## orthorhombic ordered Hf0.5Zr0.5In (Cmmm)
r2SCAN results
5p-projected electron count per In site in the occupied bands: 2.3
barycentre of the filled part of the In 5p band referenced to the Fermi energy: -2.99 eV